{"formula": "fully passivated Si(100)-2×1 with one OH on each dimer atom along one side of the row and one H on each along the other", "case": "band of the O-H stretch of hydrogen-bonded OH bonded to Si (one mode per cell) at the reacting site after the step O-H* + Hf(NEtMe)4 → O-Hf(NEtMe)3* + HNEtMe, 1.2 nm² surface cell", "xc": "GGA-PBEsol", "remark": "the product may have lower forms", "average length of the stretching bonds [Å]": 1.022}
{"formula": "amorphous SiO2 with 4.1 OH/nm²", "case": "band of the O-H stretch of weakly hydrogen-bonded OH bonded to Si (one mode per cell) at the reacting site before the step O-H* + HfCl4 → O-HfCl3* + HCl, 1.5 nm² surface cell", "xc": "r²SCAN+rVV10", "remark": "one small patch, and a learned potential made the glass", "average length of the stretching bonds [Å]": 0.966, "interatomic force constant along the bond axis, from the Cartesian Hessian [eV/Å²]": 47.7, "H···O hydrogen-bond length [Å]": 2.30}